[r2SCAN on HSE06 geometries] o-HfO2 [Pca2_1], substitutional Ti impurity at the Hf site neighboring a substitutional Si impurity at the Hf site, charge -3, spin 3/2, about C1 symmetry, nucleus: Hf with 7 O at 2.09 to 2.19 Å, 3.91 Å from the atom with the most spin (remark: a state with opposed spins is lower; the ground state is unsure; the electron may be partly the host's own): spin density integrated over the atom's Voronoi cell = 0.011 electrons
[DD-PBE0 on HSE06 geometries] hexagonal La2O3, substitutional Ni impurity at the La site, charge -2, spin 1/2, about C1 symmetry, nucleus: La with 7 O at 2.33 to 2.98 Å, 3.51 Å from the atom with the most spin, mean of 2 alike: spin density integrated over the atom's Voronoi cell = 0.001 electrons
[PBEsol on HSE06 geometries] 4H-SiC [P6_3mc], substitutional vanadium impurity at the Si site, 4H polytype, charge 0, spin 1/2, on the quasi-cubic site of Si, about Cs symmetry, nucleus: Si with 4 C at 1.87 to 1.90 Å, 3.13 Å from the atom with the most spin, mean of 4 alike (remark: a mean over unlike nuclei or directions; not a gapped ground state in this method): spin density integrated over the atom's Voronoi cell = 0.008 electrons
[DD-PBE0 on HSE06 geometries] diamond cubic Si [Fd-3m], Pt on Si's site next to Sn on Si's site, charge -1, spin 1/2, about C1 symmetry, nucleus: Si with 4 Si at 2.36 to 2.37 Å, 3.83 Å from the atom with the most spin, mean of 2 alike (remark: sensitive to the k-mesh): spin density integrated over the atom's Voronoi cell = 0.034 electrons
[r2SCAN on HSE06 geometries] monoclinic ZrO2 [P21/c], Cl on O's site next to Ga on Zr's site, charge -1, spin 1/2, on the O site with 3 Zr at a mean 2.09 Å, about C1 symmetry, nucleus: Zr with 7 O at 2.03 to 2.32 Å, 3.97 Å from the atom with the most spin (remark: this charge is never the stable one): spin density integrated over the atom's Voronoi cell = 0.029 electrons